First-principles data

At the rev-vdW-DF2 level, H2O adsorbed on Si-terminated MnP-type RhSi(011) (axes b < a < c) shows a ΔZPVE on adsorption of 0.08 eV, an adsorbate net charge from Bader charge analysis of -0.04 e, an adsorbate-induced work function change, one adsorbate per 1.58 nm² of -0.35 eV and a highest harmonic wavenumber of the adsorbate of 3513 cm-1.

According to rev-vdW-DF2, SiHI3 adspecies on the Si termination of CoSi2(111) has a ΔZPVE on adsorption of 0.01 eV, an adsorbate net charge from Bader charge analysis of 0.00 e, an adsorbate-induced work function change, one adsorbate per 1.12 nm² of -0.30 eV and a highest harmonic wavenumber of the adsorbate of 2173 cm-1.

At the rev-vdW-DF2 level, MoOI adsorbed on Si-terminated hexagonal MoSi2(10-11) shows a ΔZPVE on adsorption of 0.05 eV, an adsorbate net charge from Bader charge analysis of -1.12 e, an adsorbate-induced work function change, one adsorbate per 1.07 nm² of -0.20 eV and a highest harmonic wavenumber of the adsorbate of 607 cm-1.

According to rev-vdW-DF2, BH2OC(CH3)(CHC(CH3)(O)) adsorbed on the Co(0001) surface has a ΔZPVE on adsorption of -0.15 eV, an adsorbate net charge from Bader charge analysis of -1.10 e, an adsorbate-induced work function change, one adsorbate per 0.85 nm² of -0.96 eV and a highest harmonic wavenumber of the adsorbate of 3070 cm-1.

According to rev-vdW-DF2, CH3NCH2 on Si-terminated HfSi(210) (b < c < a setting) has a ΔZPVE on adsorption of 0.03 eV, an adsorbate net charge from Bader charge analysis of -1.17 e, an adsorbate-induced work function change, one adsorbate per 1.07 nm² of -0.51 eV and a highest harmonic wavenumber of the adsorbate of 3013 cm-1.

At the rev-vdW-DF2 level, ZnF2 on Mo(110) (remark: an adsorbate has partly split; some starts fell apart, so it may be short-lived) shows a ΔZPVE on adsorption of 0 eV, an adsorbate net charge from Bader charge analysis of -1.03 e, an adsorbate-induced work function change, one adsorbate per 1.12 nm² of 0.05 eV and a highest harmonic wavenumber of the adsorbate of 418 cm-1.

According to rev-vdW-DF2, NO adsorbed on Si-terminated PtSi(011) (axes b < a < c) has a ΔZPVE on adsorption of 0.04 eV, an adsorbate net charge from Bader charge analysis of -1.71 e, an adsorbate-induced work function change, one adsorbate per 1.58 nm² of 0.24 eV and a highest harmonic wavenumber of the adsorbate of 688 cm-1.

At the rev-vdW-DF2 level, HCHO on the Al/Ir-terminated (110) surface of IrAl shows a ΔZPVE on adsorption of 0.1 eV, an adsorbate net charge from Bader charge analysis of -0.86 e, an adsorbate-induced work function change, one adsorbate per 1.02 nm² of -0.16 eV and a highest harmonic wavenumber of the adsorbate of 2990 cm-1.

According to rev-vdW-DF2, Al(CH3CH(CH2)CH3)2(iPr-amd) adsorbed on Al/Co-terminated CoAl(110) (iPr-amd: N,N'-diisopropylacetamidinate) has a ΔZPVE on adsorption of -0.05 eV, an adsorbate net charge from Bader charge analysis of -0.25 e, an adsorbate-induced work function change, one adsorbate per 1.6 nm² of -1.38 eV and a highest harmonic wavenumber of the adsorbate of 3098 cm-1.

At the rev-vdW-DF2 level, the ring species cyclo[C(CH2CH3)(SiI3)CHCHCHCH] adsorbed on Si-terminated IrSi(011), axes ordered b < a < c shows a ΔZPVE on adsorption of -0.01 eV, an adsorbate net charge from Bader charge analysis of -1.13 e, an adsorbate-induced work function change, one adsorbate per 1.57 nm² of -0.11 eV and a highest harmonic wavenumber of the adsorbate of 3057 cm-1.

At the rev-vdW-DF2 level, Al(CH3)2Cl(ads) on Al-terminated CuAl2(001), θ phase shows a ΔZPVE on adsorption of 0.01 eV, an adsorbate net charge from Bader charge analysis of -0.42 e, an adsorbate-induced work function change, one adsorbate per 1.46 nm² of 0.12 eV and a highest harmonic wavenumber of the adsorbate of 3005 cm-1.

According to rev-vdW-DF2, SiF4 on the Co/Si-terminated (100) surface of CoSi has a ΔZPVE on adsorption of 0.02 eV, an adsorbate net charge from Bader charge analysis of -0.06 e, an adsorbate-induced work function change, one adsorbate per 1.17 nm² of -0.09 eV and a highest harmonic wavenumber of the adsorbate of 985 cm-1.